(101) surface of α-cristobalite SiO<sub>2</sub> with 4.9 Q³ silanols/nm², loss peak (mostly the O-H stretch of hydrogen-bonded OH bonded to Si; the higher in wavenumber of 2 such) in the infrared difference spectrum (after less before, reacting groups only, field normal to the surface, 20 cm-1 line width) of the step Hf-O-H* + SiH(NMe2)3 → Hf-O-SiH(NMe2)2* + HNMe2 (earlier: HfCl4 binds at O-H and loses Cl as HCl, then H2O replaces the grafted group's Cl with OH, releasing HCl (three times)), slab model with a cell area of 1.6 nm²
functional: r2SCAN+rVV10
remark: such values missed their lab check in r2SCAN+rVV10; the product may have lower forms
harmonic wavenumber: 3359 cm-1